DFT results

Indium on the titanium site (InTi) in trigonal C4Hf2SiTi [P3m1, trigonal] (1 out of 4) was studied in r²SCAN, where its total spin moment per cell equals 0.962 Bohr magnetons and its maximum spin magnetic moment on a single atom equals 0.132 Bohr magnetons.
Within PET-OMat-S (machine-learned potential), cubic Mn8N [Fm-3m, cubic] is found to have a lowest optical-branch frequency at the BZ center (negative for an imaginary mode) of 110.0 cm⁻¹.
A neutral Si vacancy in La2Co2Si [R-3m] (35-atom cell) was studied in GGA-PBEsol, where its near-Fermi-level density of states (DOS, window half-width ≈ 0.4 eV) equals 1.065 states/eV per atom.
LaNiCu2 [P-1] was studied in MACE-MPA-0 (machine-learned potential) (remark: doubtful: it relaxed to a cell whose proportions differ from the given one's by over 8%), where its mean atomic volume equals 18 Å³/atom.